Sc2InYN4 (space group P2/m) by HSE06 => computed direct band gap 1.868 eV
RbMg4PAs2 (space group P4/mmm) by LDA => computed direct band gap 1.150 eV
kesterite copper zinc tin sulphide, +1% strain applied along the [001] axis by GW (G0W0 from r2SCAN) => computed direct band gap 0.854 eV
CaZrTeO6 (space group P312) by HSE06 => computed direct band gap 4.732 eV
CuMg2AlS4 (space group I-4) by B3PW91 => computed direct band gap 3.786 eV
KTl2TaO4 (space group Cm), -1.5% equibiaxial strain in (001), other strain components zero by DD-RSH-CAM => computed direct band gap 4.850 eV
Ta2Nb2AsN3 (space group Pmm2), +1.6% biaxial strain in the (001) plane by WC (remark: doubtful: the gap is so narrow that the bands may be crossed or inverted) => computed direct band gap 0.252 eV
Li2CdSnBr6 (space group R3), -1.5% equibiaxial strain in (10-10) by M06-SX => computed direct band gap 3.788 eV